DFT results

With r2SCAN ΔSCF on r2SCAN+rVV10 geometries, we obtain for a surface Hf atom (bonded to 6 O, and to P of the adsorbate; 1.1 Å below the adsorbate-free surface's top heavy atom) beside intact adsorbed PH3 on hydroxylated m-HfO<sub>2</sub>(001) at a bridging OH coverage of 7.6 nm⁻² (coverage 0.95 per nm²) (remark: its lab check passed, but had no case like this; less sure for a transition metal in a compound) a core-level Hf 4f7/2 binding-energy shift (relative to the substrate's own line) of -0.03 eV, an initial-state part of the Hf 4f7/2 shift (relative to the substrate's own line) of -0.18 eV and a final-state (screening) part of the Hf 4f7/2 shift (relative to the substrate's own line) of 0.15 eV.